DFT results

gas-phase ion-pair formation e⁻ + BMe3(NCMe) → BMe2(NCMe)⁺ + CH3⁻ + e⁻, NCMe: acetonitrile by CCSD(T)//ωB97X-D3(BJ) (remark: not checked against measurements) → thermochemical threshold energy at 0 K 8.42 eV
gaseous CoCl(NH2)⁺, cation of: amidochlorocobalt by ωB97M-V//ωB97X-D3(BJ) (remark: a ground state's spin is unsure) → ground-state spin multiplicity 5
amorphous In-Ga-Zn-O (In:Ga:Zn = 2:1:1), O atom (neighbours Zn at 1.97 Å (which has 4 O), In at 2.06 Å (5 O), In at 2.12 Å (5 O)), defect-free, quenched sample 1, 1 eV broadening, energy scale calibrated to ZnO's measured peak by r2SCAN with half a core hole (remark: such values missed their lab check; a learned potential made the glass) → onset of the O K-edge absorption (where the cross-section reaches 0.25 Mb) 531.11 eV, centroid of the O K-edge absorption (over 528 to 548 eV) 538.19 eV, peak energy of the O K-edge absorption (1st of 4 peaks) 533.1 eV, peak energy of the O K-edge absorption (2nd of 4 peaks) 537.1 eV, peak energy of the O K-edge absorption (3rd of 4 peaks) 539.6 eV, peak energy of the O K-edge absorption (4th of 4 peaks) 543.3 eV
reaction Al(CH3)2* + CuCl* → Al(CH3)2Cl* + Cu* on the Al-terminated θ-CuAl2(001) surface by harmonic transition-state theory on optB88-vdW//rev-vdW-DF2 (remark: the same calculation in rev-vdW-DF2 missed its lab check on barriers; the saddle is only one stage's, and another may be higher; a lower minimum lies just before the saddle; DFT didn't follow the whole path) → log10 of the forward rate constant in s⁻¹ (200 °C, per site at unit coverages) 13.0, log10 of the forward rate constant in s⁻¹ (300 °C, per site at unit coverages) 13.1, log10 of the forward rate constant in s⁻¹ (400 °C, per site at unit coverages) 13.1